Computed values

[r2SCAN meta-GGA] low-density non-crystalline InGaZnO₄ (mass density 5.53 g/cm³), In atom (neighbours O at 2.12, 2.16, 2.24 and 2.42 Å; nearest metal Zn at 3.14 Å; 2.63 Å from the defect) with the most spin in its sphere at an O vacancy holding one H (charge 0; as H on metal; the missing O was bonded to 1 In, 1 Ga and 1 Zn; nearest metals Ga at 1.7 Å, Zn at 2.2 Å, In at 2.6 Å, Zn at 3.1 Å and Zn at 3.5 Å) (remark: not checked against measurements; a learned potential made the glass; this method's Ga and In couplings were 30 to 70% too small in two measured radicals; the isotropic part lacks core polarization; this form is never the stable one in HSE06): isotropic ¹¹⁵In hyperfine coupling = 6338 MHz, principal ¹¹⁵In hyperfine value (smallest in size) = 6249 MHz, principal ¹¹⁵In hyperfine value (middle in size) = 6257 MHz, principal ¹¹⁵In hyperfine value (largest in size) = 6508 MHz
[HSE06 on r2SCAN geometries] amorphous oxide with a metal composition of In:Ga:Zn = 1:2:1, In atom (neighbours O at 2.18, 2.19, 2.19, 2.22, 2.23 and 2.23 Å; nearest metal Ga at 3.12 Å; 3.92 Å from the defect) at an O vacancy with one H 3.8 Å away (charge 0; as H on metal; the missing O was bonded to 1 In and 2 Ga; the metals nearest to the vacant site are In at 1.5 Å, Ga at 1.8 Å, Zn at 2.3 Å, Ga at 2.8 Å and Zn at 3.7 Å) (remark: not checked against measurements; a learned potential made the glass; this method's Ga and In couplings were 30 to 70% too small in two measured radicals; the isotropic part lacks core polarization; this form is never the stable one in HSE06): isotropic ¹¹⁵In hyperfine coupling = -27.8 MHz, principal ¹¹⁵In hyperfine value (smallest in size) = -27.6 MHz, principal ¹¹⁵In hyperfine value (middle in size) = -27.7 MHz, principal ¹¹⁵In hyperfine value (largest in size) = -28.2 MHz
[LAK on r2SCAN geometries] amorphous oxide with a metal composition of In:Ga:Zn = 4:2:3, In atom (neighbours O at 2.03, 2.06 and 2.10 Å; nearest metal Zn at 2.70 Å; 3.54 Å from the defect) with the most spin in its sphere at an O vacancy holding one H (charge 0; as H on metal; the missing O was bonded to 2 In and 1 Zn; nearest metals Zn at 1.8 Å, In at 1.8 Å, In at 3.3 Å, Ga at 3.5 Å and In at 3.5 Å) (remark: not checked against measurements; a learned potential made the glass; it may ionize in a larger cell; the isotropic part lacks core polarization; this form is never the stable one in HSE06): isotropic ¹¹⁵In hyperfine coupling = 4918 MHz, principal ¹¹⁵In hyperfine value (smallest in size) = 4821 MHz, principal ¹¹⁵In hyperfine value (middle in size) = 4822 MHz, principal ¹¹⁵In hyperfine value (largest in size) = 5111 MHz
[HSE06 on r2SCAN geometries] non-crystalline In-Ga oxide of metal composition In:Ga = 1:2, In atom (neighbours O at 2.04, 2.13, 2.15 and 2.21 Å; nearest metal In at 3.14 Å; 3.73 Å from the defect) with the most spin in its sphere at an O vacancy holding one H (charge 0; as H on metal; the missing O was bonded to 4 In; nearest metals In at 2.0 Å, In at 2.3 Å, In at 2.4 Å, Ga at 3.4 Å and Ga at 3.6 Å) (remark: not checked against measurements; a learned potential made the glass; it may ionize in a larger cell; this method's Ga and In couplings were 30 to 70% too small in two measured radicals; the isotropic part lacks core polarization; this form is never the stable one in HSE06): isotropic ¹¹⁵In hyperfine coupling = 3711 MHz, principal ¹¹⁵In hyperfine value (smallest in size) = 3692 MHz, principal ¹¹⁵In hyperfine value (middle in size) = 3696 MHz, principal ¹¹⁵In hyperfine value (largest in size) = 3746 MHz
[LAK on r2SCAN geometries] amorphous oxide with a metal composition of In:Ga:Zn = 3:1:1, In atom (neighbours O at 2.02, 2.03, 2.12, 2.15 and 2.44 Å; nearest metal In at 3.17 Å; 4.7 Å from the defect) at an O vacancy holding one H (charge 0; as H on metal; the missing O was bonded to 2 In and 2 Zn; nearest metals Zn at 1.8 Å, In at 2.1 Å, Zn at 2.5 Å, In at 2.5 Å and Zn at 3.7 Å) (remark: not checked against measurements; a learned potential made the glass; it may ionize in a larger cell; the isotropic part lacks core polarization; this form is never the stable one in HSE06): isotropic ¹¹⁵In hyperfine coupling = 100 MHz, principal ¹¹⁵In hyperfine value (smallest in size) = 96.0 MHz, principal ¹¹⁵In hyperfine value (middle in size) = 97.0 MHz, principal ¹¹⁵In hyperfine value (largest in size) = 108 MHz
[LAK on r2SCAN geometries] non-crystalline In-Zn oxide of metal composition In:Zn = 5:1, In atom (neighbours O at 2.18, 2.24, 2.28, 2.34, 2.39 and 2.54 Å; H at 1.82 Å; nearest metal In at 3.26 Å; 1.82 Å from the defect) at an O vacancy with one H 2.3 Å away (charge 0; as H on metal; the missing O was bonded to 3 In; the metals nearest to the vacant site are In at 1.9 Å, In at 2.1 Å, In at 2.2 Å, In at 2.9 Å and In at 3.3 Å) (remark: not checked against measurements; a learned potential made the glass; it may ionize in a larger cell; the isotropic part lacks core polarization; this form is never the stable one in HSE06): isotropic ¹¹⁵In hyperfine coupling = 172 MHz, principal ¹¹⁵In hyperfine value (smallest in size) = 163 MHz, principal ¹¹⁵In hyperfine value (middle in size) = 164 MHz, principal ¹¹⁵In hyperfine value (largest in size) = 189 MHz
[LAK on r2SCAN geometries] amorphous oxide with a metal composition of In:Ga:Zn = 2:1:1, In atom (neighbours O at 2.02, 2.08, 2.20 and 2.24 Å; H at 2.28 Å; nearest metal In at 3.03 Å; 2.13 Å from the defect) at an O vacancy holding one H (charge 0; as H on metal; the missing O was bonded to 3 In and 1 Zn; nearest metals In at 2.0 Å, In at 2.1 Å, In at 2.4 Å, Zn at 2.5 Å and Zn at 3.5 Å) (remark: not checked against measurements; a learned potential made the glass; it may ionize in a larger cell; the isotropic part lacks core polarization; this form is never the stable one in HSE06): isotropic ¹¹⁵In hyperfine coupling = 968 MHz, principal ¹¹⁵In hyperfine value (smallest in size) = 923 MHz, principal ¹¹⁵In hyperfine value (middle in size) = 931 MHz, principal ¹¹⁵In hyperfine value (largest in size) = 1050 MHz
[LAK on r2SCAN geometries] amorphous In-Ga-Zn oxide (In:Ga:Zn = 2:3:1), In atom (neighbours O at 2.07, 2.09, 2.14, 2.15 and 2.46 Å; nearest metal In at 3.27 Å; 4.1 Å from the defect) at an O vacancy with one H 3.0 Å away (charge 0; as H on metal; the missing O was bonded to 2 Ga and 1 Zn; the metals nearest to the vacant site are Zn at 2.1 Å, In at 2.1 Å, In at 2.5 Å, Ga at 3.2 Å and Ga at 3.6 Å) (remark: not checked against measurements; a learned potential made the glass; the isotropic part lacks core polarization; this form is never the stable one in HSE06): isotropic ¹¹⁵In hyperfine coupling = 69.8 MHz, principal ¹¹⁵In hyperfine value (smallest in size) = 69.3 MHz, principal ¹¹⁵In hyperfine value (middle in size) = 69.5 MHz, principal ¹¹⁵In hyperfine value (largest in size) = 70.7 MHz
[HSE06 on r2SCAN geometries] amorphous oxide with a metal composition of In:Ga:Zn = 1:3:2, In atom (neighbours O at 2.12, 2.14, 2.20, 2.20, 2.21 and 2.25 Å; nearest metal In at 3.19 Å; 5.07 Å from the defect) at an O vacancy with one H 4.2 Å away (charge 0; as H on metal; the missing O was bonded to 2 In and 1 Ga; the metals nearest to the vacant site are Ga at 1.9 Å, Zn at 1.9 Å, Zn at 2.3 Å, In at 3.1 Å and Ga at 3.8 Å) (remark: not checked against measurements; a learned potential made the glass; this method's Ga and In couplings were 30 to 70% too small in two measured radicals; the isotropic part lacks core polarization; this form is never the stable one in HSE06): isotropic ¹¹⁵In hyperfine coupling = 77.8 MHz, principal ¹¹⁵In hyperfine value (smallest in size) = 75.2 MHz, principal ¹¹⁵In hyperfine value (middle in size) = 75.4 MHz, principal ¹¹⁵In hyperfine value (largest in size) = 82.7 MHz
[r2SCAN meta-GGA] amorphous In-Ga-Zn oxide (In:Ga:Zn = 5:1:6), In atom (neighbours O at 2.10, 2.15, 2.16, 2.19 and 2.20 Å; nearest metal Zn at 2.99 Å; 2.3 Å from the defect) at an O vacancy with one H 3.5 Å away (charge 0; as H on metal; the missing O was bonded to 3 In; the metals nearest to the vacant site are In at 2.0 Å, In at 2.3 Å, In at 2.5 Å, In at 2.8 Å and Zn at 3.4 Å) (remark: not checked against measurements; a learned potential made the glass; it may ionize in a larger cell; this method's Ga and In couplings were 30 to 70% too small in two measured radicals; the isotropic part lacks core polarization; this form is never the stable one in HSE06): isotropic ¹¹⁵In hyperfine coupling = 101 MHz, principal ¹¹⁵In hyperfine value (smallest in size) = 92.0 MHz, principal ¹¹⁵In hyperfine value (middle in size) = 93.0 MHz, principal ¹¹⁵In hyperfine value (largest in size) = 118 MHz
[LAK on r2SCAN geometries] amorphous In-Ga oxide (In:Ga = 3:1), In atom (neighbours O at 2.15, 2.18, 2.20, 2.21, 2.38 and 2.40 Å; nearest metal Ga at 3.11 Å; 4.97 Å from the defect) at an O vacancy with one H 2.6 Å away (charge 0; as H on metal; the missing O was bonded to 2 In and 1 Ga; the metals nearest to the vacant site are Ga at 1.9 Å, In at 2.3 Å, In at 2.3 Å, Ga at 3.0 Å and In at 3.4 Å) (remark: not checked against measurements; a learned potential made the glass; the isotropic part lacks core polarization; this form is never the stable one in HSE06): isotropic ¹¹⁵In hyperfine coupling = 33.1 MHz, principal ¹¹⁵In hyperfine value (smallest in size) = 31.9 MHz, principal ¹¹⁵In hyperfine value (middle in size) = 32.5 MHz, principal ¹¹⁵In hyperfine value (largest in size) = 34.9 MHz
[r2SCAN meta-GGA] amorphous oxide with a metal composition of In:Ga:Zn = 5:1:3, In atom (neighbours O at 2.02, 2.09, 2.24 and 2.28 Å; nearest metal Zn at 3.17 Å; 1.91 Å from the defect) at an O vacancy with one H 2.3 Å away (charge 0; as H on metal; the missing O was bonded to 3 In and 1 Zn; the metals nearest to the vacant site are In at 1.9 Å, In at 2.0 Å, In at 2.7 Å, Zn at 2.7 Å and In at 3.4 Å) (remark: not checked against measurements; a learned potential made the glass; the structure isn't a minimum in HSE06; this method's Ga and In couplings were 30 to 70% too small in two measured radicals; the isotropic part lacks core polarization; this form is never the stable one in HSE06): isotropic ¹¹⁵In hyperfine coupling = 1242 MHz, principal ¹¹⁵In hyperfine value (smallest in size) = 1180 MHz, principal ¹¹⁵In hyperfine value (middle in size) = 1188 MHz, principal ¹¹⁵In hyperfine value (largest in size) = 1359 MHz
[LAK on r2SCAN geometries] amorphous oxide with a metal composition of In:Ga:Zn = 4:1:1, In atom (neighbours O at 2.12, 2.15, 2.17, 2.26 and 2.30 Å; nearest metal Ga at 3.23 Å; 1.9 Å from the defect) at an O vacancy with one H 2.0 Å away (charge 0; as H on metal; the missing O was bonded to 3 In and 1 Zn; the metals nearest to the vacant site are In at 1.9 Å, Ga at 1.9 Å, In at 2.5 Å, In at 3.0 Å and Zn at 3.0 Å) (remark: not checked against measurements; a learned potential made the glass; the structure isn't a minimum in HSE06; it may ionize in a larger cell; the isotropic part lacks core polarization; this form is never the stable one in HSE06): isotropic ¹¹⁵In hyperfine coupling = 1150 MHz, principal ¹¹⁵In hyperfine value (smallest in size) = 1095 MHz, principal ¹¹⁵In hyperfine value (middle in size) = 1100 MHz, principal ¹¹⁵In hyperfine value (largest in size) = 1256 MHz
[HSE06 on r2SCAN geometries] amorphous oxide with a metal composition of In:Ga:Zn = 2:1:3, In atom (neighbours O at 2.12, 2.17, 2.17, 2.23, 2.32 and 2.53 Å; nearest metal In at 3.26 Å; 5.07 Å from the defect) at an O vacancy holding one H (charge 0; as H on metal; the missing O was bonded to 1 In and 2 Zn; nearest metals Zn at 1.9 Å, In at 2.2 Å, Zn at 2.2 Å, In at 2.8 Å and Zn at 3.1 Å) (remark: not checked against measurements; a learned potential made the glass; it may ionize in a larger cell; this method's Ga and In couplings were 30 to 70% too small in two measured radicals; the isotropic part lacks core polarization; this form is never the stable one in HSE06): isotropic ¹¹⁵In hyperfine coupling = 85.0 MHz, principal ¹¹⁵In hyperfine value (smallest in size) = 84.0 MHz, principal ¹¹⁵In hyperfine value (middle in size) = 84.0 MHz, principal ¹¹⁵In hyperfine value (largest in size) = 87.0 MHz
[r2SCAN meta-GGA] non-crystalline In-Ga oxide of metal composition In:Ga = 1:1, In atom (neighbours O at 2.06, 2.09, 2.10, 2.20 and 2.26 Å; nearest metal Ga at 3.08 Å; 4.66 Å from the defect) at an O vacancy (charge +1; the missing O was bonded to 1 In and 2 Ga; nearest metals Ga at 1.6 Å, In at 2.1 Å, Ga at 2.8 Å, In at 3.4 Å and Ga at 3.5 Å) (remark: not checked against measurements; a learned potential made the glass; this method's Ga and In couplings were 30 to 70% too small in two measured radicals; the isotropic part lacks core polarization): isotropic ¹¹⁵In hyperfine coupling = 150 MHz, principal ¹¹⁵In hyperfine value (smallest in size) = 147 MHz, principal ¹¹⁵In hyperfine value (middle in size) = 148 MHz, principal ¹¹⁵In hyperfine value (largest in size) = 155 MHz
[r2SCAN meta-GGA] amorphous oxide with a metal composition of In:Ga:Zn = 1:4:1, In atom (neighbours O at 2.05, 2.06, 2.06, 2.27 and 2.57 Å; H at 2.20 Å; nearest metal Ga at 3.18 Å; 2.2 Å from the defect) at an O vacancy holding one H (charge 0; as H on metal; the missing O was bonded to 1 In and 2 Ga; nearest metals Ga at 1.7 Å, Ga at 1.9 Å, In at 2.4 Å, Ga at 3.4 Å and Zn at 3.5 Å) (remark: not checked against measurements; a learned potential made the glass; it may ionize in a larger cell; this method's Ga and In couplings were 30 to 70% too small in two measured radicals; the isotropic part lacks core polarization; this form is never the stable one in HSE06): isotropic ¹¹⁵In hyperfine coupling = 278 MHz, principal ¹¹⁵In hyperfine value (smallest in size) = 267 MHz, principal ¹¹⁵In hyperfine value (middle in size) = 267 MHz, principal ¹¹⁵In hyperfine value (largest in size) = 301 MHz